First-principles data

HSE06 on r²SCAN geometries run on amorphous Ga-Zn mixed oxide with a molar Ga-to-Zn ratio of 1:5, Zn atom (bonded to 4 O; 3.53 Å from the defect) at an O vacancy holding two H (charge +2; as one H on metal and a hydroxyl; the missing O was bonded to 1 Ga and 3 Zn; nearest metals Ga at 1.7 Å, Zn at 2.1 Å, Zn at 2.1 Å, Zn at 2.3 Å and Zn at 3.4 Å) (remark: such values missed their lab check; a learned potential made the glass) finished: ⁶⁷Zn quadrupolar coupling constant C_Q = 16.3 MHz